Calculated properties

1. thermal ALD of MoSi2 on Mo/Si-terminated tetragonal MoSi2(110) from MoF5, then SiH4, then H2, doses: 10 Pa for 2 s then 100 Pa for 10 s then 100 Pa for 10 s, with 5 s purges: a mean-field microkinetic model on r²SCAN+rVV10//rev-vdW-DF2 (worse than guessing on published processes) (remark: this model missed its lab check; growth from the precursor alone may be false; some by-products' volatility is assumed; self-limited growth; the amount may depend on the film's assumed reach) net Mo growth per cycle (400 °C) 4.3 atoms/nm², net Si growth per cycle (400 °C) 8.6 atoms/nm²
2. thermal ALD of Mo on Mo(110) from Mo((CH3)3CN)2Cl2, then CH3CH2OH, doses: 10 Pa for 2 s then 100 Pa for 10 s, with 5 s purges: a mean-field microkinetic model on RPBE//rev-vdW-DF2 (worse than guessing on published processes) (remark: this model missed its lab check; the model has no sink for the precursor's carbon, so any that stays limits growth; no growth of Mo, with solid Mo2C favoured; that may be false, as this functional puts deposition too far uphill) net Mo growth per cycle (200 °C) 0.00 atoms/nm²